Calculated properties

reaction Ru(C6H6)(chd)* → Ru(C6H6)* + chd* on Ru(0001) precovered with 7.5 CO per nm², 1.59 nm² cell, chd: 1,3-cyclohexadiene by harmonic transition-state theory on r2SCAN+rVV10//rev-vdW-DF2 (remark: the same calculation in rev-vdW-DF2 missed its lab check on clean surfaces' barriers; the barrier may be too high, as the path starts above the reactants' lowest state; the path may rise further; only an estimate, as no saddle converged; may be too fast, as any rise to the separated fragments isn't counted) => log₁₀ of the forward rate constant kf (s⁻¹) at 200 °C -9.7, log₁₀ of the forward rate constant kf (s⁻¹) at 300 °C -5.8, log₁₀ of the forward rate constant kf (s⁻¹) at 400 °C -3.0
dissociation of adsorbed C2H2 into adsorbed CHC and H on Ir(100) by harmonic transition-state theory on rev-vdW-DF2 (remark: this method missed its lab check on barriers) => log₁₀ of the forward rate constant kf (s⁻¹) at 200 °C 4.5, log₁₀ of the forward rate constant kf (s⁻¹) at 300 °C 6.1, log₁₀ of the forward rate constant kf (s⁻¹) at 400 °C 7.2, lg(k_rev/s⁻¹) at 300 °C, site-normalised, unit coverages 6.5, log10 of the reactive sticking coefficient at 300 °C 0.0
the reaction CH2CHCH* → CHCHCH* + H* on Rh(100) by harmonic transition-state theory on r2SCAN+rVV10//rev-vdW-DF2 (remark: the same calculation in rev-vdW-DF2 missed its lab check on barriers) => log₁₀ of the forward rate constant kf (s⁻¹) at 200 °C 11.1, log₁₀ of the forward rate constant kf (s⁻¹) at 300 °C 11.5, log₁₀ of the forward rate constant kf (s⁻¹) at 400 °C 11.7, lg(k_rev/s⁻¹) at 300 °C, site-normalised, unit coverages 7.9
transfer of an H atom from adsorbed Mo((CH3)3CN)2(N(CH3)2)2 to the Mo(321) surface, giving Mo(CH3C(CH2)(CH3)N)((CH3)3CN)(N(CH3)2)2* + H*, with 7.8 O atoms per nm² already adsorbed, surface cell area 1.67 nm² by harmonic transition-state theory on optB88-vdW//rev-vdW-DF2 (remark: the same calculation in rev-vdW-DF2 missed its lab check on clean surfaces' barriers; the layer rearranges into a higher form than its reference, and a lower one may exist; it may split as it lands; may be too fast, as any rise to the separated fragments isn't counted) => log₁₀ of the forward rate constant kf (s⁻¹) at 200 °C 5.2, log₁₀ of the forward rate constant kf (s⁻¹) at 300 °C 6.6, log₁₀ of the forward rate constant kf (s⁻¹) at 400 °C 7.5
CH3NH2(ads) → CH3NH(ads) + H(ads) on tetragonal MoSi2(110) (Mo/Si termination) by harmonic transition-state theory on optB88-vdW//rev-vdW-DF2 (remark: the same calculation in rev-vdW-DF2 missed its lab check on barriers) => log₁₀ of the forward rate constant kf (s⁻¹) at 200 °C -0.3, log₁₀ of the forward rate constant kf (s⁻¹) at 300 °C 2.0, log₁₀ of the forward rate constant kf (s⁻¹) at 400 °C 3.7, lg(k_rev/s⁻¹) at 300 °C, site-normalised, unit coverages 2.0, log10 of the reactive sticking coefficient at 300 °C -3.3
reaction Al(N(CH3)2)3I* → Al(N(CH3)2)3* + I* on Al/Cu-terminated θ-CuAl2(101) by harmonic transition-state theory on rev-vdW-DF2 (remark: this method missed its lab check on barriers) => log₁₀ of the forward rate constant kf (s⁻¹) at 200 °C 7.4, log₁₀ of the forward rate constant kf (s⁻¹) at 300 °C 8.5, log₁₀ of the forward rate constant kf (s⁻¹) at 400 °C 9.2, lg(k_rev/s⁻¹) at 300 °C, site-normalised, unit coverages 3.1